First-principles data

[MACE-MPA-0 (machine-learned potential)] orthorhombic Ba2CuO3 (Immm): ΔEf = -2.07 eV per atom
[PBEsol+DMFT] tetragonal Fe3Ni2Pt (P4/mmm), (110) face, 3.6 Å thick: highest long-lived on-site d-electron moment in the paramagnetic (PM) phase = 2.840 μB, maximum instantaneous local moment of a d shell = 2.962 μB
[vdW-DF2] orthorhombic CuLa2Pd (Amm2), (010) face, 7.9 Å thick (remark: doubtful: it includes the strain energy of another functional's geometry): surface energy per unit area = 0.83 J m-2
[r²SCAN] trigonal Au4Ca3In2Zn2 (P-3m1), neutral indium-on-gold antisite defect (8-fold site), supercell size: 33 atoms: density of electronic states g(E) within roughly 0.4 eV on either side of the Fermi level = 0.457 states/eV per atom
[rMS-RPBEl] monoclinic Br6FeZr (C2/m), substitutional indium on the iron site, substitution level 1/4 (remark: doubtful: it includes the strain energy of another functional's geometry): substitution energy = -0.09 eV
[HISS] FeRhCoGa (F-43m), (110) surface, 6.2 Å film: calculated band gap = 0.00 eV
[r²SCAN] GaSnBi, (110) film, about 12 Å thick, with Zn for the outermost Ga: electron work function = 4.15 eV
[GGA-PBEsol] Zn6S3Se2Te (Cm), neutral Zn vacancy (next to 1 S, 1 Se and 2 Te), 36-atom cell, from the pure elements: formation energy E_f = 2.02 eV